Computed values

| Formula | Symmetry | Theory | Result |
|---|---|---|---|
| LiMnO4·3H2O | P63mc | r2SCAN+rVV10 | rms displacement along one axis at 298 K (Li) 0.139 Å; rms displacement along one axis at 298 K (Mn) 0.112 Å; rms displacement along one axis at 298 K (O) 0.142 Å; rms displacement along one axis at 298 K (H) 0.199 Å |
| CoPtF6 | P-31c, #163 | r2SCAN+U | rms displacement along one axis at 298 K (Co) 0.085 Å; rms displacement along one axis at 298 K (Pt) 0.073 Å; rms displacement along one axis at 298 K (F) 0.107 Å |